First-principles data

Formula	Space group	Case	Theory	ΔE_sub [eV]
trigonal MoN	P31c, No. 159	Na_Mo (site 1 of 2), site fraction 1/16	HSE06	1.66